gaseous MoMeCl2 (name: dichloro(methyl)molybdenum) was studied in ωB97X-D3(BJ), where its r(Mo-C) equals 2.075 angstrom, its distance from central Mo to ligand Cl equals 2.256 angstrom, its θ_min(C–Mo–Cl) equals 115 degrees, its widest C–Mo–Cl angle equals 116 degrees and its angle Cl-Mo-Cl equals 127 degrees.
the gas-phase ligand exchange MoCp(CO)2(NO) + AlCl3 → MoCl(CO)2(NO) + AlCpCl2 was studied in ωB97X-D3(BJ), where its reacting Mo-C bond length in reactant 1 equals 2.34 angstrom, its Mayer bond order of the reacting Mo-C bond in the first reactant equals 1.78, its Mo Hirshfeld charge (first reactant) equals 0.36 e, its reacting Al-Cl bond distance in reactant 2 equals 2.07 angstrom, its Mayer bond order of the second reactant's reacting aluminum–chlorine bond equals 1.27 and its q(Al) (Hirshfeld, second reactant) equals 0.54 e.